DFT results

AuAl3As2Se2 in P-4m2
functional: r2SCAN meta-GGA
atomic volume: 24 Å^3/atom